Relaxed structures from a DFT study of these cases:
- the reaction Y(hfac)2* + F* + Hhfac(g) → Y(hfac)3* + HF(g) at the added Y atom (originally bonded to 6 F) on YF3(010) with one added YF3 unit
- the reaction Y(hfac)3* → Y(hfac)3(g) at the added Y atom (originally bonded to 6 F) on YF3(010) with one added YF3 unit
- the reaction Y* + 3 F* → YF3(g) at the added Y atom (originally bonded to 6 F) on YF3(010) with one added YF3 unit
- the reaction Y* + 3 F* + 3 Hhfac(g) → Y(hfac)3(g) + 3 HF(g) at the added Y atom (originally bonded to 6 F) on YF3(010) with one added YF3 unit
- the etch reaction YF3(s) + 3 Hhfac(g) → Y(hfac)3(g) + 3 HF(g) of bulk YF3 (Pnma)
- the added Y atom (originally bonded to 6 F) carrying 2 hfac (the surface has 2 F fewer) on YF3(010) with one added YF3 unit
- the added Y atom (originally bonded to 6 F) carrying 3 hfac (the surface has 3 F fewer) on YF3(010) with one added YF3 unit

They can include metastable forms and reference structures, such as a clean host or a free molecule. Learned potentials proposed many of the starting structures, and made any amorphous part.

A slab (C15F126H3O6Y37), relaxed in r2SCAN+rVV10 with the first 36 atoms held:
187
Lattice="13.0249 0 0 4.3416 12.7437 0 0 0 32.5" pbc="T T F"
F 1.567 1.014 6
F 5.909 1.014 6
F 10.25 1.014 6
F 4.946 4.2 6
F 9.287 4.2 6
F 13.629 4.2 6
F 5.909 7.386 6
F 10.25 7.386 6
F 14.592 7.386 6
F 4.946 10.572 6
F 9.287 10.572 6
F 13.629 10.572 6
F 3.89 0.137 7.216
F 8.231 0.137 7.216
F 12.573 0.137 7.216
F 2.623 3.323 7.216
F 6.965 3.323 7.216
F 11.306 3.323 7.216
F 3.889 6.509 7.216
F 8.231 6.509 7.216
F 12.573 6.509 7.216
F 6.965 9.695 7.216
F 11.306 9.695 7.216
F 15.648 9.695 7.216
Y 4.694 2.387 7.258
Y 9.035 2.386 7.258
Y 13.377 2.387 7.258
Y 6.161 5.572 7.258
Y 10.502 5.572 7.258
Y 14.844 5.572 7.258
Y 4.694 8.758 7.258
Y 9.035 8.758 7.258
Y 13.377 8.758 7.258
Y 6.161 11.944 7.258
Y 10.502 11.944 7.258
Y 14.844 11.944 7.258
F 1.614 1.05 8.555
F 5.964 1.062 8.582
F 10.3 1.059 8.568
F 9.238 4.232 8.585
F 13.577 4.248 8.564
F 4.895 4.252 8.573
F 5.965 7.422 8.579
F 10.303 7.434 8.57
F 14.644 7.429 8.567
F 4.889 10.615 8.566
F 9.244 10.61 8.575
F 13.575 10.622 8.572
F 8.175 2.133 9.443
F 12.5 2.142 9.372
F 3.805 2.157 9.359
F 2.7 5.331 9.388
F 7.038 5.317 9.414
F 11.376 5.339 9.375
F 3.821 8.508 9.378
F 8.17 8.509 9.405
F 12.514 8.522 9.392
F 7.035 11.672 9.38
F 11.38 11.718 9.416
F 15.718 11.701 9.39
Y 2.451 0.806 10.622
Y 6.788 0.841 10.744
Y 11.142 0.84 10.672
F 6.13 3.047 10.679
F 10.488 3.048 10.708
F 1.79 3.054 10.677
Y 4.073 4.032 10.69
Y 8.393 4.004 10.734
Y 12.725 4.028 10.656
F 4.732 6.223 10.698
F 9.043 6.228 10.706
F 13.399 6.245 10.682
Y 2.461 7.21 10.669
Y 6.814 7.189 10.706
Y 11.143 7.221 10.679
F 6.132 9.402 10.684
F 10.493 9.43 10.676
F 14.84 9.434 10.684
Y 4.065 10.382 10.671
Y 8.417 10.38 10.711
Y 12.738 10.407 10.692
F 4.732 12.591 10.661
F 9.052 12.594 10.669
F 13.418 12.615 10.71
F 3.815 2.099 11.858
F 12.567 2.117 11.935
F 11.337 5.338 11.936
F 2.702 5.345 11.965
F 7.005 5.29 12.026
F 3.853 8.492 11.957
F 8.138 8.516 11.998
F 12.514 8.533 11.98
F 7.047 11.677 11.986
F 11.405 11.716 12.02
F 15.768 11.72 11.973
F 8.105 2.17 12.091
F 5.862 1.024 12.838
F 1.724 1.058 12.756
F 10.364 1.088 12.792
F 13.491 4.308 12.751
F 5.966 7.382 12.843
F 10.297 7.46 12.766
F 14.671 7.481 12.78
F 4.902 10.612 12.794
F 9.294 10.579 12.82
F 13.615 10.634 12.794
F 4.926 4.069 12.902
F 9.217 4.241 12.864
F 2.482 3.468 13.919
Y 4.197 2.133 14.016
Y 13.384 2.423 14.032
F 8.356 0.17 14.125
F 11.343 3.307 14.071
Y 10.544 5.597 14.082
Y 14.783 5.632 14.072
F 12.621 6.542 14.095
Y 4.675 8.736 14.088
Y 9.03 8.746 14.144
Y 13.394 8.8 14.117
F 15.668 9.686 14.092
Y 6.189 11.89 14.131
Y 14.936 11.953 14.065
F 12.76 0.16 14.195
Y 6.168 5.534 14.187
F 3.881 6.381 14.167
F 8.232 6.511 14.17
F 6.932 9.669 14.169
F 11.38 9.749 14.159
Y 10.603 11.92 14.218
F 8.312 12.654 14.185
Y 9.135 2.397 14.258
F 7.142 3.502 14.604
F 1.969 1.255 15.133
F 10.528 0.986 15.324
F 5.854 1.329 15.259
F 13.609 4.207 15.336
F 10.394 7.424 15.287
F 4.745 3.834 15.411
F 5.759 7.372 15.404
F 14.616 7.434 15.366
F 9.287 10.506 15.383
F 4.898 10.56 15.355
F 13.77 10.614 15.379
F 9.545 4.264 15.451
O 11.462 12.018 16.378
O 8.271 1.928 16.532
F 8.019 7.955 16.551
O 6.9 5.19 16.667
F 7.161 11.981 16.684
Y 6.216 2.924 16.815
F 11.869 9.469 17.025
O 4.289 1.573 17.186
C 12.323 11.81 17.238
C 8.934 1.328 17.458
F 10.904 2.657 17.507
F 9.217 6.385 17.475
C 6.9 6.072 17.593
C 8.083 7.066 17.581
C 8.878 0.004 17.809
F 1.661 0.716 17.793
C 12.34 10.395 17.866
C 7.071 12.67 17.862
C 4.018 0.75 18.087
C 9.856 2.272 18.248
O 4.87 4.135 18.258
F 13.558 10.02 18.267
F 9.168 3.381 18.582
C 6.002 6.184 18.635
H 13.858 12.409 18.611
F 8.133 7.8 18.695
O 6.547 1.97 18.82
C 4.985 5.233 18.832
F 6.858 11.761 18.812
F 11.535 10.408 18.948
F 2.7 5.607 19.245
C 4.728 0.509 19.269
H 6.073 7.022 19.307
F 10.326 1.724 19.371
C 5.917 1.168 19.558
C 3.882 5.52 19.867
H 8.684 12.541 19.98
F 4.085 6.66 20.538
F 7.861 0.574 20.766
F 3.814 4.521 20.755
C 6.581 0.938 20.924
F 6.563 2.081 21.624
F 10.312 12.739 21.65

A slab (C15F126H3O6Y37), relaxed in r2SCAN+rVV10 with the first 36 atoms held:
187
Lattice="13.0249 0 0 4.3416 12.7437 0 0 0 32.5" pbc="T T F"
F 1.567 1.014 6
F 5.909 1.014 6
F 10.25 1.014 6
F 4.946 4.2 6
F 9.287 4.2 6
F 13.629 4.2 6
F 5.909 7.386 6
F 10.25 7.386 6
F 14.592 7.386 6
F 4.946 10.572 6
F 9.287 10.572 6
F 13.629 10.572 6
F 3.89 0.137 7.216
F 8.231 0.137 7.216
F 12.573 0.137 7.216
F 2.623 3.323 7.216
F 6.965 3.323 7.216
F 11.306 3.323 7.216
F 3.889 6.509 7.216
F 8.231 6.509 7.216
F 12.573 6.509 7.216
F 6.965 9.695 7.216
F 11.306 9.695 7.216
F 15.648 9.695 7.216
Y 4.694 2.387 7.258
Y 9.035 2.386 7.258
Y 13.377 2.387 7.258
Y 6.161 5.572 7.258
Y 10.502 5.572 7.258
Y 14.844 5.572 7.258
Y 4.694 8.758 7.258
Y 9.035 8.758 7.258
Y 13.377 8.758 7.258
Y 6.161 11.944 7.258
Y 10.502 11.944 7.258
Y 14.844 11.944 7.258
F 1.61 1.049 8.563
F 5.965 1.062 8.582
F 10.301 1.06 8.567
F 9.238 4.234 8.583
F 13.579 4.245 8.57
F 4.895 4.253 8.567
F 5.965 7.423 8.578
F 10.301 7.429 8.57
F 14.638 7.424 8.572
F 4.896 10.612 8.568
F 9.239 10.615 8.575
F 13.572 10.622 8.572
F 8.174 2.137 9.435
F 12.502 2.142 9.378
F 3.803 2.155 9.358
F 2.698 5.33 9.387
F 7.036 5.318 9.411
F 11.379 5.329 9.382
F 3.814 8.501 9.378
F 8.171 8.513 9.402
F 12.503 8.52 9.386
F 7.038 11.691 9.388
F 11.37 11.714 9.413
F 15.725 11.699 9.375
Y 2.441 0.821 10.647
Y 6.802 0.84 10.735
Y 11.148 0.832 10.667
F 1.795 3.047 10.673
F 6.131 3.045 10.684
F 10.492 3.045 10.712
Y 4.071 4.044 10.666
Y 8.398 4.009 10.728
Y 12.738 4.019 10.679
F 4.728 6.227 10.695
F 9.051 6.228 10.704
F 13.4 6.231 10.683
Y 2.45 7.195 10.69
Y 6.814 7.194 10.701
Y 11.145 7.213 10.674
F 6.135 9.405 10.68
F 10.488 9.433 10.685
F 14.822 9.415 10.681
Y 4.054 10.371 10.665
Y 8.408 10.393 10.706
Y 12.726 10.403 10.687
F 4.726 12.594 10.686
F 9.056 12.614 10.695
F 13.404 12.615 10.693
F 3.835 2.128 11.858
F 12.569 2.102 11.944
F 11.364 5.332 11.949
F 15.719 11.683 11.935
F 2.701 5.303 11.983
F 7.013 5.3 12.015
F 3.836 8.483 11.951
F 8.152 8.521 11.984
F 12.515 8.518 11.966
F 7.028 11.703 11.984
F 11.39 11.727 12.023
F 8.114 2.174 12.08
F 1.763 1.11 12.835
F 10.344 1.067 12.766
F 13.549 4.251 12.787
F 5.967 7.396 12.832
F 14.653 7.435 12.799
F 10.314 7.459 12.768
F 4.891 10.594 12.773
F 9.253 10.622 12.812
F 13.574 10.628 12.787
F 5.926 1.059 12.883
F 4.949 4.128 12.878
F 9.218 4.243 12.85
F 12.695 0.082 14.033
Y 4.36 2.254 13.971
F 11.314 3.303 14.043
Y 14.916 11.928 14.042
Y 13.34 2.365 14.085
F 2.51 3.388 14.148
Y 10.542 5.596 14.076
F 3.864 6.393 14.118
F 8.238 6.507 14.112
F 12.61 6.521 14.12
Y 4.648 8.737 14.08
Y 9.025 8.752 14.123
Y 13.36 8.787 14.104
F 6.912 9.659 14.141
F 11.321 9.738 14.131
F 15.645 9.69 14.064
Y 6.161 11.891 14.126
F 3.914 0.048 14.205
F 8.349 0.181 14.15
Y 9.172 2.388 14.232
Y 6.189 5.579 14.193
Y 14.782 5.603 14.154
Y 10.563 11.926 14.228
F 7.191 3.471 14.617
F 1.616 1.046 15.35
F 10.604 1.001 15.284
F 10.345 7.395 15.311
F 9.217 10.527 15.341
F 5.754 1.367 15.399
F 4.926 3.927 15.412
F 13.506 4.173 15.35
F 9.518 4.28 15.441
F 5.702 7.357 15.387
F 14.578 7.478 15.36
F 4.89 10.555 15.351
F 13.739 10.594 15.362
F 7.941 7.957 16.301
O 11.379 11.942 16.35
O 8.388 1.795 16.547
F 2.749 5.446 16.567
O 7.095 5.318 16.749
Y 6.449 2.997 16.862
F 11.786 9.344 16.875
F 7.704 12.099 16.947
C 12.202 11.673 17.229
C 9.061 1.086 17.38
F 10.551 2.946 17.521
C 7.622 7.564 17.557
C 7.533 6.019 17.712
C 12.133 10.24 17.812
C 13.17 12.536 17.785
F 11.389 0.99 17.924
H 2.012 2.364 17.912
C 3.08 2.504 17.923
C 2.645 4.979 17.865
F 6.452 8.121 17.87
C 3.929 1.392 18.004
O 5.18 1.399 17.951
C 10.29 1.751 18.044
C 3.612 3.793 17.974
O 4.82 4.124 18.039
F 14.397 4.673 18.074
C 7.628 12.741 18.138
F 8.555 8.092 18.352
F 13.289 9.842 18.354
F 1.997 0.049 18.483
H 13.837 12.125 18.528
F 2.989 5.983 18.654
O 7.53 3.26 18.799
F 11.192 10.209 18.767
C 7.904 5.597 18.985
F 8.279 12.003 19.033
F 10.071 1.912 19.362
C 7.876 4.277 19.436
H 8.25 6.345 19.682
C 8.345 4.051 20.889
F 9.655 4.321 21.003
F 8.133 2.803 21.284
F 7.688 4.876 21.724

A slab (C15F126H3O6Y37), relaxed in r2SCAN+rVV10 with the first 36 atoms held:
187
Lattice="13.0249 0 0 4.3416 12.7437 0 0 0 32.5" pbc="T T F"
F 1.567 1.014 6
F 5.909 1.014 6
F 10.25 1.014 6
F 4.946 4.2 6
F 9.287 4.2 6
F 13.629 4.2 6
F 5.909 7.386 6
F 10.25 7.386 6
F 14.592 7.386 6
F 4.946 10.572 6
F 9.287 10.572 6
F 13.629 10.572 6
F 3.89 0.137 7.216
F 8.231 0.137 7.216
F 12.573 0.137 7.216
F 2.623 3.323 7.216
F 6.965 3.323 7.216
F 11.306 3.323 7.216
F 3.889 6.509 7.216
F 8.231 6.509 7.216
F 12.573 6.509 7.216
F 6.965 9.695 7.216
F 11.306 9.695 7.216
F 15.648 9.695 7.216
Y 4.694 2.387 7.258
Y 9.035 2.386 7.258
Y 13.377 2.387 7.258
Y 6.161 5.572 7.258
Y 10.502 5.572 7.258
Y 14.844 5.572 7.258
Y 4.694 8.758 7.258
Y 9.035 8.758 7.258
Y 13.377 8.758 7.258
Y 6.161 11.944 7.258
Y 10.502 11.944 7.258
Y 14.844 11.944 7.258
F 1.61 1.049 8.563
F 5.966 1.062 8.583
F 10.301 1.06 8.567
F 9.238 4.234 8.583
F 13.579 4.245 8.57
F 4.895 4.253 8.567
F 5.965 7.423 8.577
F 10.301 7.429 8.57
F 14.638 7.424 8.572
F 4.896 10.612 8.568
F 9.239 10.615 8.575
F 13.572 10.622 8.572
F 8.174 2.137 9.436
F 12.502 2.142 9.377
F 3.804 2.155 9.359
F 2.698 5.33 9.387
F 7.036 5.318 9.411
F 11.379 5.329 9.382
F 3.814 8.5 9.378
F 8.171 8.513 9.401
F 12.503 8.52 9.386
F 7.038 11.691 9.388
F 11.37 11.714 9.413
F 15.725 11.699 9.374
Y 2.441 0.821 10.647
Y 6.802 0.841 10.735
Y 11.148 0.832 10.666
F 1.795 3.046 10.672
F 6.13 3.045 10.685
F 10.492 3.045 10.712
Y 4.071 4.044 10.667
Y 8.399 4.009 10.728
Y 12.738 4.018 10.68
F 4.728 6.227 10.694
F 9.051 6.228 10.704
F 13.4 6.231 10.683
Y 6.814 7.194 10.701
Y 11.145 7.212 10.674
Y 15.474 7.195 10.69
F 6.135 9.405 10.68
F 10.488 9.433 10.684
F 14.821 9.415 10.68
Y 4.054 10.371 10.665
Y 8.408 10.394 10.705
Y 12.725 10.403 10.688
F 4.726 12.594 10.686
F 9.056 12.615 10.696
F 13.404 12.615 10.693
F 3.835 2.128 11.86
F 12.569 2.1 11.943
F 11.364 5.332 11.95
F 3.836 8.484 11.95
F 15.718 11.682 11.934
F 2.701 5.304 11.982
F 7.013 5.3 12.015
F 8.153 8.52 11.983
F 12.515 8.517 11.966
F 7.028 11.704 11.983
F 11.39 11.728 12.022
F 8.114 2.174 12.08
F 1.762 1.11 12.836
F 10.344 1.066 12.765
F 13.551 4.249 12.787
F 5.967 7.397 12.831
F 14.652 7.435 12.799
F 10.314 7.457 12.768
F 4.891 10.595 12.772
F 9.253 10.623 12.811
F 13.574 10.628 12.787
F 5.927 1.061 12.887
F 4.949 4.129 12.878
F 9.217 4.244 12.851
F 12.694 0.082 14.032
Y 4.361 2.256 13.974
F 11.313 3.302 14.038
Y 14.916 11.928 14.042
F 8.349 0.181 14.149
Y 13.339 2.364 14.085
Y 10.542 5.595 14.078
F 3.862 6.394 14.117
F 8.238 6.507 14.113
F 12.61 6.521 14.12
Y 4.647 8.738 14.078
Y 9.024 8.751 14.121
Y 13.359 8.786 14.105
F 6.912 9.66 14.137
F 11.321 9.738 14.129
F 15.644 9.69 14.064
Y 6.161 11.891 14.125
F 3.915 0.049 14.206
Y 9.172 2.386 14.23
F 2.51 3.388 14.152
Y 6.188 5.58 14.192
Y 14.781 5.603 14.154
Y 10.561 11.925 14.227
F 7.194 3.473 14.618
F 10.604 1.003 15.282
F 13.5 4.174 15.348
F 10.344 7.393 15.312
F 9.217 10.527 15.339
F 4.89 10.556 15.349
F 1.613 1.043 15.351
F 5.749 1.373 15.409
F 4.93 3.934 15.412
F 9.522 4.275 15.443
F 5.701 7.358 15.385
F 14.577 7.476 15.361
F 13.74 10.594 15.362
F 7.934 7.976 16.297
O 11.378 11.939 16.345
O 8.386 1.791 16.546
F 2.746 5.428 16.567
O 7.098 5.331 16.746
Y 6.46 3.008 16.861
F 11.793 9.339 16.866
F 7.728 12.1 16.956
C 12.201 11.669 17.225
C 9.053 1.085 17.386
F 10.502 2.972 17.582
C 7.611 7.582 17.552
C 7.533 6.036 17.707
C 12.131 10.235 17.806
C 13.165 12.533 17.786
F 11.386 1.021 17.913
H 2.042 2.328 17.909
C 3.109 2.483 17.924
C 2.642 4.953 17.862
F 6.436 8.13 17.859
C 3.971 1.382 18.02
O 5.223 1.404 17.975
C 3.623 3.779 17.972
O 4.827 4.126 18.04
C 10.27 1.754 18.066
F 14.397 4.63 18.063
C 7.686 12.725 18.158
F 8.535 8.118 18.351
F 13.284 9.839 18.355
F 2.065 0.021 18.542
H 13.829 12.123 18.534
F 2.968 5.958 18.658
O 7.553 3.278 18.793
F 11.183 10.201 18.755
C 7.909 5.617 18.98
F 8.367 11.98 19.023
F 10.057 1.864 19.389
C 7.893 4.297 19.43
H 8.253 6.367 19.675
C 8.379 4.071 20.878
F 9.701 4.296 20.963
F 8.131 2.835 21.29
F 7.768 4.926 21.716

A slab (C15F126H3O6Y37), relaxed in r2SCAN+rVV10 with the first 36 atoms held:
187
Lattice="13.0249 0 0 4.3416 12.7437 0 0 0 32.5" pbc="T T F"
F 1.567 1.014 6
F 5.909 1.014 6
F 10.25 1.014 6
F 4.946 4.2 6
F 9.287 4.2 6
F 13.629 4.2 6
F 5.909 7.386 6
F 10.25 7.386 6
F 14.592 7.386 6
F 4.946 10.572 6
F 9.287 10.572 6
F 13.629 10.572 6
F 3.89 0.137 7.216
F 8.231 0.137 7.216
F 12.573 0.137 7.216
F 2.623 3.323 7.216
F 6.965 3.323 7.216
F 11.306 3.323 7.216
F 3.889 6.509 7.216
F 8.231 6.509 7.216
F 12.573 6.509 7.216
F 6.965 9.695 7.216
F 11.306 9.695 7.216
F 15.648 9.695 7.216
Y 4.694 2.387 7.258
Y 9.035 2.386 7.258
Y 13.377 2.387 7.258
Y 6.161 5.572 7.258
Y 10.502 5.572 7.258
Y 14.844 5.572 7.258
Y 4.694 8.758 7.258
Y 9.035 8.758 7.258
Y 13.377 8.758 7.258
Y 6.161 11.944 7.258
Y 10.502 11.944 7.258
Y 14.844 11.944 7.258
F 1.61 1.049 8.563
F 5.966 1.062 8.583
F 10.301 1.06 8.567
F 9.238 4.234 8.584
F 13.579 4.245 8.57
F 4.895 4.253 8.567
F 5.966 7.423 8.578
F 10.301 7.429 8.57
F 14.638 7.424 8.573
F 4.896 10.612 8.568
F 9.239 10.615 8.575
F 13.572 10.622 8.573
F 8.175 2.137 9.436
F 12.502 2.142 9.378
F 3.803 2.155 9.358
F 2.698 5.33 9.387
F 7.036 5.318 9.411
F 11.378 5.329 9.382
F 3.814 8.501 9.378
F 8.171 8.513 9.402
F 12.503 8.52 9.386
F 7.037 11.69 9.388
F 11.37 11.714 9.412
F 15.725 11.699 9.375
Y 2.441 0.82 10.646
Y 6.803 0.84 10.734
Y 11.148 0.832 10.667
F 1.794 3.046 10.673
F 6.131 3.045 10.684
F 10.492 3.045 10.713
Y 4.071 4.044 10.666
Y 8.399 4.008 10.728
Y 12.738 4.019 10.679
F 4.728 6.227 10.695
F 9.051 6.228 10.705
F 13.4 6.231 10.683
Y 2.45 7.195 10.69
Y 6.815 7.194 10.702
Y 11.145 7.213 10.673
F 6.135 9.405 10.681
F 10.488 9.432 10.685
F 14.822 9.415 10.681
Y 4.055 10.371 10.666
Y 8.408 10.393 10.706
Y 12.726 10.403 10.687
F 4.726 12.594 10.687
F 9.056 12.614 10.694
F 13.404 12.615 10.693
F 3.836 2.128 11.855
F 12.569 2.102 11.945
F 11.363 5.333 11.949
F 15.72 11.683 11.935
F 2.701 5.303 11.982
F 7.014 5.299 12.017
F 3.837 8.482 11.95
F 8.152 8.521 11.986
F 12.515 8.517 11.966
F 7.028 11.703 11.985
F 11.391 11.726 12.022
F 8.114 2.173 12.081
F 1.765 1.11 12.835
F 10.345 1.067 12.768
F 13.548 4.252 12.788
F 5.968 7.394 12.834
F 14.653 7.435 12.798
F 10.313 7.46 12.769
F 4.892 10.593 12.774
F 9.254 10.622 12.814
F 13.574 10.628 12.786
F 5.924 1.056 12.878
F 4.95 4.127 12.879
F 9.219 4.242 12.851
F 12.696 0.083 14.033
Y 4.359 2.251 13.966
F 11.314 3.303 14.047
Y 14.917 11.926 14.042
Y 13.342 2.367 14.084
F 2.511 3.388 14.143
Y 10.542 5.597 14.076
F 3.865 6.392 14.117
F 8.238 6.508 14.113
F 12.61 6.52 14.121
Y 4.648 8.736 14.08
Y 9.024 8.752 14.123
Y 13.359 8.786 14.102
F 6.912 9.658 14.143
F 11.322 9.738 14.131
F 15.645 9.69 14.062
Y 6.16 11.891 14.128
F 3.914 0.046 14.205
F 8.349 0.181 14.151
Y 9.171 2.388 14.234
Y 6.191 5.576 14.196
Y 14.783 5.603 14.154
Y 10.563 11.925 14.229
F 7.189 3.469 14.617
F 1.616 1.049 15.349
F 10.604 0.998 15.285
F 10.347 7.395 15.311
F 9.217 10.528 15.343
F 5.76 1.36 15.39
F 4.922 3.918 15.413
F 13.511 4.173 15.353
F 9.515 4.283 15.44
F 5.704 7.355 15.387
F 14.578 7.48 15.359
F 4.888 10.554 15.351
F 13.738 10.592 15.361
F 7.944 7.949 16.309
O 11.381 11.944 16.352
O 8.389 1.796 16.55
F 2.759 5.459 16.559
O 7.09 5.307 16.749
Y 6.438 2.984 16.861
F 11.778 9.346 16.877
F 7.667 12.1 16.937
C 12.206 11.673 17.229
C 9.068 1.085 17.376
F 10.586 2.925 17.478
C 7.62 7.55 17.562
C 7.536 6.004 17.711
C 12.134 10.24 17.813
C 13.177 12.535 17.783
F 11.391 0.968 17.942
O 5.136 1.394 17.925
H 1.98 2.401 17.912
C 3.051 2.526 17.92
C 2.655 5.008 17.863
F 6.446 8.1 17.872
C 3.884 1.403 17.986
C 10.303 1.749 18.031
C 3.602 3.807 17.975
O 4.815 4.119 18.04
C 3.228 0.014 18.118
F 14.403 4.729 18.083
F 13.29 9.836 18.348
F 1.932 0.079 18.435
F 8.546 8.079 18.364
H 13.85 12.121 18.52
F 3.022 6.015 18.639
O 7.508 3.244 18.803
F 11.197 10.214 18.773
C 7.915 5.577 18.981
F 8.196 12.025 19.036
F 10.075 1.952 19.343
C 7.87 4.258 19.435
H 8.274 6.32 19.675
C 8.333 4.033 20.89
F 9.638 4.321 21.016
F 8.134 2.782 21.28
F 7.656 4.847 21.72
